monoclinic ordered Ge0.75Si0.25O2 [C2/m] by G₀W₀@r²SCAN, before the exciton -> theoretical G0W0 band gap without excitonic effects 5.31 eV
rhombohedral Mo3FeO6 [R3] by r²SCAN+U -> bulk modulus K 203 GPa
ScSb3Te6 [R-3m] by r²SCAN+rVV10 -> density ρ 6.03 g/cc, decomposition energy (negative if stable) 8 meV/atom, cohesive energy per atom 3.21 eV/atom
orthorhombic AlAg2 [Immm], spin polarisation off by r2SCAN -> theoretical E_g 0.00 eV